Computed values

Calculations on Co₃Ni (Pmmn, No. 59) with LDA (remark: doubtful: it includes the strain energy of another functional's geometry) yield a formation enthalpy of 0.00 eV/atom.
With optPBE-vdW, we obtain for Cu₆In₂BiSb (P6̄m2, No. 187) a formation enthalpy of 0.19 eV/atom.
With r2SCAN, we obtain for Zr₃Pd₂Cu (Cmmm, No. 65) a formation enthalpy of -0.44 eV/atom.
Calculations on Ti₆AlGa₂N₃ (C2/m, No. 12) with HSE06 yield a formation enthalpy of -1.23 eV/atom.
Calculations on Ag3VSe4 (Imm2) with MACE-MPA-0 (machine-learned potential) yield a formation enthalpy of -0.25 eV/atom.
With MACE-MPA-0 (machine-learned potential), we obtain for MgCdZn₂Se₄ (I4̄m2, No. 119) a formation enthalpy of -0.63 eV/atom.
With HSE06, we obtain for In₂Sc₃GaN₆ (Pm, No. 6) (remark: doubtful: it includes the strain energy of another functional's geometry) a formation enthalpy of -0.96 eV/atom.
Calculations on Zr₂Ir₂Cu (C2/c, No. 15) with PET-OMat-S (machine-learned potential) yield a formation enthalpy of -0.62 eV/atom.
Calculations on Sn₄Pb₂S₃Te₃ (Pm, No. 6) with LDA (remark: doubtful: it includes the strain energy of another functional's geometry) yield a formation enthalpy of -0.44 eV/atom.
Calculations on Ti₂GeN (P6₃/mmc, No. 194) with OFR2 yield a formation enthalpy of -1.33 eV/atom.
With vdW-DF-C09, we obtain for PbMnWO₆ (P312, No. 149) (remark: doubtful: it includes the strain energy of another functional's geometry) a formation enthalpy of -2.03 eV/atom.
Calculations on Mg₄Cd₂STe₅ (P3m1, No. 156) with LDA yield a formation enthalpy of -0.66 eV/atom.
Calculations on CdZnHfSe4 (I-4) with PBEsol yield a formation enthalpy of -0.72 eV/atom.
Calculations on Cr₂Co₃Sn₂ (R3m, No. 160) with PET-OMat-S (machine-learned potential) yield a formation enthalpy of 0.12 eV/atom.
Calculations on Li₂SiSeO₆ (R3, No. 146) with MS2 yield a formation enthalpy of -1.75 eV/atom.
With r2SCAN, we obtain for V₆CuTeSe (P6̄, No. 174) a formation enthalpy of -0.02 eV/atom.
With HSE06, we obtain for Fe13Co2 (C2/m) (remark: doubtful: it includes the strain energy of another functional's geometry) a formation enthalpy of -0.09 eV/atom.
With OFR2, we obtain for PbCdSe₂ (C2/m, No. 12) (remark: doubtful: it includes the strain energy of another functional's geometry) a formation enthalpy of -0.59 eV/atom.
With rMS-RPBEl, we obtain for BaIn (P1̄, No. 2) (remark: doubtful: it includes the strain energy of another functional's geometry) a formation enthalpy of -0.44 eV/atom.
Calculations on Zr6FeHg5 (Immm) with HSE06 (remark: doubtful: it includes the strain energy of another functional's geometry) yield a formation enthalpy of -0.08 eV/atom.
With SOGGA, we obtain for ordered Hf₀.₅Zr₀.₅C (P3m1, No. 156) a formation enthalpy of -0.87 eV/atom.
With r2SCAN, we obtain for La₂Sc₄As₂S (Cm, No. 8) a formation enthalpy of -1.16 eV/atom.
With HSE06, we obtain for NiAlPb (F-43m) a formation enthalpy of -0.14 eV/atom.
With PBEsol, we obtain for ZnScAlTe₄ (I4̄, No. 82) a formation enthalpy of -0.54 eV/atom.
Calculations on HgZn₂Cd₂STe₄ (P1, No. 1) (P1 chemical order, 50% hetero-pairs) with PET-OMat-S (machine-learned potential) yield a formation enthalpy of -0.42 eV/atom.
With PET-MAD-S 1.6 (machine-learned potential), we obtain for CuAlSnSe₄ (I4̄, No. 82) a formation enthalpy of -0.61 eV/atom.
Calculations on Sr3CdV4O12 (P4/mmm) with PBE+U yield a formation enthalpy of -2.65 eV/atom.
Calculations on Ba2LiAg3Sn4 (P-4m2) with MS-PBEl yield a formation enthalpy of -0.47 eV/atom.
Calculations on Pb2SnS3 (Pmmn) with LDA (remark: doubtful: it includes the strain energy of another functional's geometry) yield a formation enthalpy of -0.55 eV/atom.
Calculations on TaAg₃ (P6̄m2, No. 187) with HSE06 yield a formation enthalpy of 0.21 eV/atom.
With r2SCAN, we obtain for Ta2SnO6 (C2/c) a formation enthalpy of -2.77 eV/atom.
Calculations on CdPb₄Se₃Te₂ (Cm, No. 8) with LDA (remark: doubtful: it includes the strain energy of another functional's geometry) yield a formation enthalpy of -0.42 eV/atom.